Q: What does HSEsol give for Fe3Al (Fm-3m) (+0.75% uniaxial strain along [110])?
A: The total magnetic moment per atom is 2.0 μ_B/atom.
Experimentally, unstrained Fe3Al (Fm-3m) has a saturation moment per atom of 1.3 μB.